DFT results

optB88-vdW//r2SCAN+rVV10 run on Ru (0001), bare, reaction Ru(tmm)(CO)3 → C7H5O3Ru* + H* (by C-H scission; Ru(tmm)(CO)3 = tricarbonyl(trimethylenemethane)ruthenium) at a full inhibitor layer of thiophene (bound by thiophene → C4H4S*; 2.5 per nm²), less one molecule per cell,, surface cell area 1.57 nm² (remark: not checked against measurements) finished: reaction energy (from the separated reactants to the adsorbed products) = -1.52 eV
r2SCAN+rVV10 run on non-crystalline SiO2 with 4.1 surface OH groups per square nanometer, reaction O-[C3H9Si]* + MoOCl4 → O-MoOCl3* + [C3H9Si]Cl at a full inhibitor layer of (dimethylamino)trimethylsilane (bound by SiMe3(NMe2) + H* → SiC3H9* + C2H7N; 2.8 per nm²), less one molecule per cell,, surface cell area 1.45 nm² (remark: not checked against measurements; one patch of a glass that a learned potential made; the slab has a lower form) finished: reaction energy (from the separated reactants to the adsorbed products) = -0.25 eV, reaction energy (from the separated reactants to the separated products) = -0.05 eV
rev-vdW-DF2 run on CH3CO* → CH3* + CO* on Mo(110) (remark: not checked against measurements) finished: reaction energy (each species adsorbed separately) = 0.00 eV
rev-vdW-DF2//r2SCAN+rVV10 run on Ir(111) with 1.0 F per nm² on its terrace, etch step *IrF5 + *F → IrF6(g) (the Ir is an adatom, and takes F from the terrace), 1.02 nm² cell (remark: not checked against measurements) finished: reaction energy (to the adsorbed product in its lowest form found) = 0.56 eV
r2SCAN+rVV10 run on W (110), bare, reaction Hf(MeCp)2Me(OMe) → Hf(MeCp)2(OMe)* + Me* (Hf(MeCp)2Me(OMe) = methoxo(methyl)bis(methylcyclopentadienyl)hafnium) at a full inhibitor layer of butanal (bound by butanal → C4H7O* + ½ H2; 4.0 per nm²), less one molecule per cell,, surface cell area 1.48 nm² (remark: not checked against measurements; the inhibitors move aside, over an unknown barrier) finished: reaction energy (from the separated reactants to the adsorbed products) = 1.43 eV
RPBE//r2SCAN+rVV10 run on (2×1)-reconstructed Si(100) carrying one Br on every dimer atom, etch step (*Si)2(*SiBr)SiBr → the surface without it + SiBr2(g) (SiBr2 leaving, with its neighbour's Br), 1.18 nm² supercell (remark: r2SCAN+rVV10 missed its lab check on desorption; for the first to leave a perfect terrace; other bonds change too) finished: reaction energy (to the separated products) = 3.73 eV
PBE0-D3(BJ) on r2SCAN+rVV10 geometries run on amorphous HfO2, reaction Hf-O + NH3 → Hf-NH2 + H-O of one molecule with one Hf-O bond, at one 2.2 Å bond picked as typical, with the attacked Hf bonded to 6 O, and the leaving O to 4 Hf at angles of 99°, 102° and 105° to the bond (remark: the same calculation in r2SCAN+rVV10 missed its lab check on reaction energies; a learned potential made the glass; other bonds change too; the search is unsure in glasses with a metal; the attacked bond doesn't fully break) finished: reaction energy (from the free gas and the empty glass, negative if favourable) = 1.98 eV
RPBE//rev-vdW-DF2 run on Hf–CH2 bond cleavage in adsorbed Hf(CH2), giving Hf* + CH2*, on Hf/N-terminated HfN(100) (remark: this method puts whole depositions too far uphill; the program warned about an electronic state) finished: reaction energy (each species adsorbed separately) = 1.48 eV
rev-vdW-DF2 run on reaction SiN(CH3)2* → N(CH3)2* + Si* on Si/Ti-terminated C54-TiSi2(131) (axes a < b < c) (remark: not checked against measurements) finished: reaction energy (each species adsorbed separately) = 0.08 eV
RPBE//rev-vdW-DF2 run on CHCHCHCHCC* decomposition to CCHCHCHCC* + H* over Mo/N-terminated β-Mo2N(001) (remark: not checked against measurements) finished: reaction energy (each species adsorbed separately) = -0.28 eV
r2SCAN+rVV10//rev-vdW-DF2 run on Ti(C2H5)F3* → TiF3* + C2H5* on Al-terminated Al3Ti(110) (remark: this method puts whole depositions too far uphill; may include the slab's own magnetism) finished: reaction energy (each species adsorbed separately) = 0.60 eV
rev-vdW-DF2 run on elementary step CHCHCH* + * → CHCHC* + H* on Rh(211) (remark: not checked against measurements) finished: reaction energy (each species adsorbed separately) = -0.53 eV